Simulation summary

compound & symmetry & system & method & remark & highest zone-center phonon frequency [cm⁻¹] & measured \\
\hline
orthorhombic Au$_4$AgSn$_3$ & Pmm2 & +2% uniaxial strain along [001], other dimensions held & DFT-PBEsol & without LO-TO splitting & 171 & - \\
rhombohedral CsBrF$_2$ & R$\bar{3}$m & - & DFT-r2SCAN & without LO-TO splitting & 449 & - \\
rhombohedral LiInSn$_2$O$_6$ & R3 & - & SevenNet-0+D3(BJ) (machine-learned potential) & without LO-TO splitting & 662 & - \\
monoclinic SrCdH$_2$O$_2$F$_2$ & Pm & - & SevenNet-0 (machine-learned potential) & without LO-TO splitting & 3479 & - \\
rhombohedral Sb$_2$Se$_2$Te & R$\bar{3}$m & -1% uniaxial strain along [11-20] & r²SCAN+D3(BJ) & without LO-TO splitting & 198 & - \\
HfThBr8 & I-4m2 & - & DFT-PBEsol & without LO-TO splitting & 216 & - \\
tetragonal HfPtO$_4$ & I4$_1$md & - & DFT-r2SCAN & without LO-TO splitting & 784 & - \\
trigonal SrMgCu$_2$Cd$_2$ & P$\bar{3}$m1 & - & DFT-PBEsol & without LO-TO splitting & 214 & - \\
AuCu5Sn2 & Amm2 & - & DFT-PBEsol & without LO-TO splitting & 209 & - \\
rhombohedral MgSe$_2$ & R$\bar{3}$m & +1.2% biaxial strain in the (0001) plane & DFT-HSE06 & without LO-TO splitting & 296 & - \\
orthorhombic In$_4$GaPAs$_4$ & Imm2 & - & PET-OMat-S (machine-learned potential) & without LO-TO splitting & 298 & - \\
Cs2RbTlCl4 & I4/mmm & -2% uniaxial strain along [001] & PBEsol+D3(BJ) & without LO-TO splitting & 174 & - \\
rutile SnO2 & P42/mnm & +1.2% uniaxial strain along [100] & DFT-r2SCAN & without LO-TO splitting & 759 & unstrained SnO2 (rutile, P42/mnm): highest zone-centre phonon = 782 cm⁻¹ (single crystal, B2g, Raman active) \\
rhombohedral Mg$_2$RhAl$_3$ & R$\bar{3}$m & - & SevenNet-l3i5 (machine-learned potential) & without LO-TO splitting & 437 & - \\
trigonal Ca$_2$Cu$_3$ & P$\bar{3}$m1 & - & DFT-PBEsol & without LO-TO splitting & 244 & - \\
tetragonal LiSr$_2$AgO$_4$ & P4/mmm & -1.5% uniaxial strain along [001] & HSEsol & without LO-TO splitting & 619 & - \\
orthorhombic Rb$_2$AuBr & Cmcm & on the lattice of Rb2AuCl & PET-MAD-S 1.6 (machine-learned potential) & without LO-TO splitting & 122 & - \\
hexagonal RbBaBi & P6$_3$/mmc & - & DFT-r2SCAN & without LO-TO splitting & 91 & - \\
tetragonal KTaAs$_2$ & I$\bar{4}$2d & +1.6% biaxial strain in the (001) plane, other dimensions held & DFT-HSE06 & without LO-TO splitting & 303 & - \\
NiB4 & R-3m & -1% biaxial strain in the (0001) plane & MACE-MPA-0 (machine-learned potential) & without LO-TO splitting & 735 & - \\
cubic GeP$_2$ (germanium diphosphide) & Pa$\bar{3}$ & at 16 GPa & DFT-PBEsol & without LO-TO splitting & 515 & - \\
orthorhombic BiInSb$_2$S$_6$ & Imm2 & - & DFT-r2SCAN & without LO-TO splitting & 274 & - \\
orthorhombic SrSiN$_2$ & Cmce & - & MACE-MPA-0 (machine-learned potential) & without LO-TO splitting & 1002 & - \\
rhombohedral Ta$_2$W$_4$Mo & R$\bar{3}$m & - & EAM (force field) & without LO-TO splitting & 218 & - \\